formula & symmetry & theory & mean nearest-neighbour (NN) distance of tantalum for a coordination number of 14 [Å] \\
\hline
Ta₅NbHgSn & Pmm2 & PBE & 3.086 \\